Computed values

Within r2SCAN+rVV10, the etch step (*Si)3Si• + Cl2(g) → (*Si)3SiCl + Cl(g) (the dangling bond taking Cl from Cl2) on Si(111), with one H on each top Si atom (1.15 nm² cell) (remark: its k-points omit Γ, so the gap may be too wide) is found to have a calculated gap of the thin slab with its surface states (before the step) of 1.10 eV.

Within HSE06-D3(BJ)//r2SCAN+rVV10, the reaction O-InMe2* + NH2 → O-InMe(CH2)* + NH3 (hydrogen abstraction by a radical; following O-H* + InMe3 → O-InMe2* + CH4; the grafted In is bonded to one O and one OH of the surface) on OH-terminated α-cristobalite SiO₂(101) with 4.9 OH nm⁻² as single silanols (1.63 nm² supercell) is found to have a calculated gap of the thin slab with its surface states (before the step) of 5.88 eV, a highest occupied level of the slab (before the step, relative to vacuum) of -7.14 eV, a lowest unoccupied level of the slab (before the step, relative to vacuum) of -1.26 eV, a calculated gap of the thin slab with its surface states (at the transition state) of 3.13 eV, a calculated gap of the thin slab with its surface states (after the step, with any gaseous product gone) of 3.85 eV and a highest occupied level of the slab (after the step, with any gaseous product gone, relative to vacuum) of -6.41 eV.